* a-ZrSiO4, reaction Zr-O + NH3 → Zr-NH2 + H-O of one molecule with one Zr-O bond, one representative 2.24 Å bond, the attacked zirconium having 6 O neighbours and the leaving O having 1 Si and 2 Zr neighbours at 106° and 129° from the bond, pre-reaction complex: r2SCAN+rVV10 (remark: a learned potential made the glass; other bonds change too) distance of the departing oxygen atom from the attacked zirconium atom 2.23 Å, r(Zr_attacked–N_molecule) 4.66 Å, distance d(N–H) between the molecule's N and the H being transferred 1.02 Å, r(leaving O···transferred H) 3.28 Å
* a-ZrO2, reaction Zr-O + HBr → Zr-Br + H-O of one molecule with one Zr-O bond, once the molecule has reacted with one 1.94 Å bond between the attacked Zr (bonded to 6 O) and the leaving O (bonded to 2 Zr, bond angle 150°), selected for its low transition state: r2SCAN+rVV10 (remark: a learned potential made the glass; other bonds change too; the molecule falls apart with no barrier; the attacked bond doesn't fully break) distance of the departing oxygen atom from the attacked zirconium atom 2.05 Å, r(Zr_attacked–Br_molecule) 3.12 Å, distance d(Br–H) between the molecule's Br and the H being transferred 3.76 Å, r(leaving O···transferred H) 1.00 Å
* a-Zr2Al2O7, reaction Zr-O + HCl → Zr-Cl + H-O of one molecule with one Zr-O bond, typical Zr–O bond of 2.18 Å, with 7 O around the attacked Zr and 1 Al plus 3 Zr on the leaving O, at angles of 99°, 99° and 131° to the bond, after reaction: r2SCAN+rVV10 (remark: a learned potential made the glass; other bonds change too; the molecule falls apart with no barrier; the attacked bond doesn't fully break) distance of the departing oxygen atom from the attacked zirconium atom 2.18 Å, r(Zr_attacked–Cl_molecule) 2.79 Å, distance d(Cl–H) between the molecule's Cl and the H being transferred 2.07 Å, r(leaving O···transferred H) 0.97 Å